Simulation summary

[rev-vdW-DF2] atomic H adsorbed on Al-terminated θ-CuAl2(001) precovered with 13.7 H per nm², 1.83 nm² cell (remark: this method missed its lab check on clean surfaces; the surface itself rearranges; may include a further rebuilding of the surface): formation energy referenced to gas-phase H2 = -0.07 eV
[optB88-vdW//rev-vdW-DF2] Rh(CH2CHCHCH2)Cp adsorbed on Rh(211) precovered with 1.7 (Cp) per nm², 1.78 nm² cell (remark: the same calculation in rev-vdW-DF2 missed its lab check on clean surfaces; the search may have missed a lower arrangement of the layer): formation energy (against Rh(CH2CHCHCH2)Cp(g)) = -2.72 eV, change in E_ads with respect to the pristine surface (positive = less strongly bound) = 1.07 eV
[optB88-vdW//rev-vdW-DF2] AlH(CH3)* on Al/Ir-terminated IrAl(110) precovered with 7.8 CH3/nm², 1.02 nm² cell (remark: the same calculation in rev-vdW-DF2 missed its lab check on clean surfaces; the surface itself rearranges; the layer rearranges into a higher form than its reference, and a lower one may exist): ΔEf vs. Al(s) and CH4(g) = 0.01 eV
[r²SCAN] interstitial O near the interface of amorphous HfO2 on amorphous In3GaZn2O8, 0.5 Å into the amorphous In3GaZn2O8 from interface 2, bonded to 1 Hf + 1 O + 2 Zn at charge 0, bonded to 2 Hf + 1 Zn at charge -2, Fermi level at the VBM of amorphous In3GaZn2O8, against O2 molecules (remark: one site in one model; not checked against measurements): formation energy, charge state 0 = 0.69 eV
[HISS] substitutional F on the O site in amorphous Ga-Zn-O (Ga:Zn = 2:1), at an O site originally bonded to Ga at 1.82 Å, Ga at 1.95 Å, Zn at 1.98 Å, Fermi level at the conduction band minimum, against ½F2 and ½O2 (remark: a learned potential made the glass; not checked against measurements; one site in one model): formation energy of the defect in the +1 charge state = 0.26 eV
[r2SCAN+rVV10//rev-vdW-DF2] CH3C(C)NCCH2 adsorbed on Al/Cu-terminated η2-CuAl(001) (axes b < c < a) (remark: the same calculation in rev-vdW-DF2 missed its lab check): reaction energy to form it from the gases CH4, NH3 and H2 = 6.63 eV
[RPBE//rev-vdW-DF2] SiH3/RhSi(011) (MnP-type, b < a < c setting, Si-terminated) with 20.2 Rh/nm² preadsorbed, 1.58 nm² cell (remark: the same calculation in rev-vdW-DF2 missed its lab check on clean surfaces): formation energy with SiH4(g) and H2(g) as reference states = -2.02 eV
[r²SCAN] single arsenic vacancy near the interface of fully strained In0.5Ga0.5As on (001)-oriented InP, 9.6 Å into the In0.5Ga0.5As from interface 2, at a site bonded to 2 Ga + 2 In, Fermi level at the VBM of In0.5Ga0.5As, against grey As (remark: one site in one model; not checked against measurements): formation energy, charge state +3 = 3.28 eV, formation energy, charge state +1 = 2.28 eV, formation energy, charge state 0 = 2.79 eV, formation energy, charge state -2 = 4.10 eV